DFT results

We ran DFT (r2SCAN) on CoNi2Te2 (Ibam, no. 72) and found that its interband part of Im ε(ω) at a photon energy of 3 eV is 10 and its interband part of Im ε(ω) at a photon energy of 5 eV is 9.1.
When AgIn8Mg2 (P4/mmm, no. 123) is calculated with DFT (r2SCAN), the interband part of Im ε(ω) at a photon energy of 3 eV is 4.8 and the interband part of Im ε(ω) at a photon energy of 5 eV is 1.1.
When S2SeSnY4 (P2/m, no. 10) is calculated with DFT (r2SCAN), the interband part of Im ε(ω) at a photon energy of 3 eV is 7.9 and the interband part of Im ε(ω) at a photon energy of 5 eV is 5.7.
We ran DFT (r2SCAN) on AlCuYZn (F-43m, no. 216) and found that its interband part of Im ε(ω) at a photon energy of 3 eV is 16 and its interband part of Im ε(ω) at a photon energy of 5 eV is 8.2.
We ran DFT (r2SCAN) on CrMg2N4Ti (P2/m, no. 10) and found that its interband part of Im ε(ω) at a photon energy of 0.5 eV is 30, its interband part of Im ε(ω) at a photon energy of 0.75 eV is 17, its interband part of Im ε(ω) at a photon energy of 1 eV is 6.0, its interband part of Im ε(ω) at a photon energy of 1.25 eV is 2.5, its interband part of Im ε(ω) at a photon energy of 1.5 eV is 2.9 and its interband part of Im ε(ω) at a photon energy of 2 eV is 2.4.
When FeInY2 (P4/mmm, no. 123) is calculated with DFT (r2SCAN), the interband part of Im ε(ω) at a photon energy of 0.5 eV is 31, the interband part of Im ε(ω) at a photon energy of 0.75 eV is 27, the interband part of Im ε(ω) at a photon energy of 1 eV is 22, the interband part of Im ε(ω) at a photon energy of 1.25 eV is 15, the interband part of Im ε(ω) at a photon energy of 1.5 eV is 12 and the interband part of Im ε(ω) at a photon energy of 2 eV is 16.
We ran DFT (r2SCAN) on As4HfLa2Sc (P2/m, no. 10) and found that its interband part of Im ε(ω) at a photon energy of 3 eV is 11 and its interband part of Im ε(ω) at a photon energy of 5 eV is 9.8.
When Ru3Zr5 (P4/mmm, no. 123) is calculated with DFT (r2SCAN), the interband part of Im ε(ω) at a photon energy of 0.5 eV is 68, the interband part of Im ε(ω) at a photon energy of 0.75 eV is 41, the interband part of Im ε(ω) at a photon energy of 1 eV is 37, the interband part of Im ε(ω) at a photon energy of 1.25 eV is 31, the interband part of Im ε(ω) at a photon energy of 1.5 eV is 30 and the interband part of Im ε(ω) at a photon energy of 2 eV is 25.
We ran DFT (r2SCAN) on Au6Ba2CuIn (C2/m, no. 12) and found that its interband part of Im ε(ω) at a photon energy of 0.5 eV is 57, its interband part of Im ε(ω) at a photon energy of 0.75 eV is 35, its interband part of Im ε(ω) at a photon energy of 1 eV is 30, its interband part of Im ε(ω) at a photon energy of 1.25 eV is 23, its interband part of Im ε(ω) at a photon energy of 1.5 eV is 21 and its interband part of Im ε(ω) at a photon energy of 2 eV is 15.
When LaMg9Ni3 (C2/m, no. 12) is calculated with DFT (r2SCAN), the interband part of Im ε(ω) at a photon energy of 0.5 eV is 130, the interband part of Im ε(ω) at a photon energy of 0.75 eV is 63, the interband part of Im ε(ω) at a photon energy of 1 eV is 34, the interband part of Im ε(ω) at a photon energy of 1.25 eV is 23, the interband part of Im ε(ω) at a photon energy of 1.5 eV is 21 and the interband part of Im ε(ω) at a photon energy of 2 eV is 21.
We ran DFT (r2SCAN) on Pd2Sc5 (Cccm, no. 66) and found that its interband part of Im ε(ω) at a photon energy of 0.5 eV is 42, its interband part of Im ε(ω) at a photon energy of 0.75 eV is 31, its interband part of Im ε(ω) at a photon energy of 1 eV is 29, its interband part of Im ε(ω) at a photon energy of 1.25 eV is 31, its interband part of Im ε(ω) at a photon energy of 1.5 eV is 32 and its interband part of Im ε(ω) at a photon energy of 2 eV is 17.
When Al3Au4La2Sn (P-4m2, no. 115) is calculated with DFT (r2SCAN), the interband part of Im ε(ω) at a photon energy of 3 eV is 9.7 and the interband part of Im ε(ω) at a photon energy of 5 eV is 7.8.
When Sr2RhPt3Bi4 (P-4m2) is calculated with r²SCAN+rVV10, the interband part of Im ε(ω) at a photon energy of 0.5 eV is 61, the interband part of Im ε(ω) at a photon energy of 0.75 eV is 31, the interband part of Im ε(ω) at a photon energy of 1 eV is 26, the interband part of Im ε(ω) at a photon energy of 1.25 eV is 20, the interband part of Im ε(ω) at a photon energy of 1.5 eV is 17 and the interband part of Im ε(ω) at a photon energy of 2 eV is 12.
We ran DFT (r2SCAN) on BaCuMgSe3 (Cmcm, no. 63) and found that its interband part of Im ε(ω) at a photon energy of 3 eV is 0.66 and its interband part of Im ε(ω) at a photon energy of 5 eV is 8.2.
We ran DFT (r2SCAN) on B3IrRh3 (R-3, no. 148) and found that its interband part of Im ε(ω) at a photon energy of 0.5 eV is 81, its interband part of Im ε(ω) at a photon energy of 0.75 eV is 54, its interband part of Im ε(ω) at a photon energy of 1 eV is 35, its interband part of Im ε(ω) at a photon energy of 1.25 eV is 25, its interband part of Im ε(ω) at a photon energy of 1.5 eV is 22 and its interband part of Im ε(ω) at a photon energy of 2 eV is 15.
When MgSb2 (Immm, no. 71) is calculated with r²SCAN+rVV10, the interband part of Im ε(ω) at a photon energy of 0.5 eV is 39, the interband part of Im ε(ω) at a photon energy of 0.75 eV is 44, the interband part of Im ε(ω) at a photon energy of 1 eV is 42, the interband part of Im ε(ω) at a photon energy of 1.25 eV is 35, the interband part of Im ε(ω) at a photon energy of 1.5 eV is 35 and the interband part of Im ε(ω) at a photon energy of 2 eV is 29.
When O5Pu2S2Ti2 (I4/mmm, no. 139) is calculated with DFT (r2SCAN), the interband part of Im ε(ω) at a photon energy of 3 eV is 1.6 and the interband part of Im ε(ω) at a photon energy of 5 eV is 6.8.
We ran DFT (r2SCAN) on NbRuTaW (F-43m, no. 216) and found that its interband part of Im ε(ω) at a photon energy of 0.5 eV is 26, its interband part of Im ε(ω) at a photon energy of 0.75 eV is 50, its interband part of Im ε(ω) at a photon energy of 1 eV is 51, its interband part of Im ε(ω) at a photon energy of 1.25 eV is 49, its interband part of Im ε(ω) at a photon energy of 1.5 eV is 49 and its interband part of Im ε(ω) at a photon energy of 2 eV is 45.
We ran DFT (r2SCAN) on Au2SnY5 (I4/mcm, no. 140) and found that its interband part of Im ε(ω) at a photon energy of 0.5 eV is 55, its interband part of Im ε(ω) at a photon energy of 0.75 eV is 38, its interband part of Im ε(ω) at a photon energy of 1 eV is 35, its interband part of Im ε(ω) at a photon energy of 1.25 eV is 27, its interband part of Im ε(ω) at a photon energy of 1.5 eV is 19 and its interband part of Im ε(ω) at a photon energy of 2 eV is 13.
We ran DFT (r2SCAN) on Cu2MgZr (P6_3/mmc, no. 194) and found that its interband part of Im ε(ω) at a photon energy of 3 eV is 11 and its interband part of Im ε(ω) at a photon energy of 5 eV is 11.
We ran DFT (r2SCAN) on Sc6Ge2AsSe3 (C2/m) and found that its interband part of Im ε(ω) at a photon energy of 3 eV is 10 and its interband part of Im ε(ω) at a photon energy of 5 eV is 8.4.
When AlPt5Sn (P4/mmm, no. 123) is calculated with DFT (r2SCAN), the interband part of Im ε(ω) at a photon energy of 0.5 eV is 24, the interband part of Im ε(ω) at a photon energy of 0.75 eV is 20, the interband part of Im ε(ω) at a photon energy of 1 eV is 29, the interband part of Im ε(ω) at a photon energy of 1.25 eV is 49, the interband part of Im ε(ω) at a photon energy of 1.5 eV is 52 and the interband part of Im ε(ω) at a photon energy of 2 eV is 28.
When MgRuSi (P4/nmm, no. 129) is calculated with DFT (r2SCAN), the interband part of Im ε(ω) at a photon energy of 0.5 eV is 3.4, the interband part of Im ε(ω) at a photon energy of 0.75 eV is 9.1, the interband part of Im ε(ω) at a photon energy of 1 eV is 15, the interband part of Im ε(ω) at a photon energy of 1.25 eV is 17, the interband part of Im ε(ω) at a photon energy of 1.5 eV is 36 and the interband part of Im ε(ω) at a photon energy of 2 eV is 18.
When Na2Ag3Zn (R-3m) is calculated with DFT (r2SCAN), the interband part of Im ε(ω) at a photon energy of 3 eV is 2.0 and the interband part of Im ε(ω) at a photon energy of 5 eV is 2.2.